Calculated properties

orthorhombic Pt9Si (space group #51) was studied in r2SCAN meta-GGA, where its volumetric mass density equals 19.31 g/cc, its decomposition energy ΔEd (compound minus competing phases) equals 2 meV per atom, its cohesive energy (E_coh) equals 5.82 eV atom⁻¹ and its DOS at EF equals 1.25 per eV per atom.

Within r2SCAN meta-GGA, orthorhombic Al2Si (space group #74) is found to have a V/N of 17.4 Å^3/atom.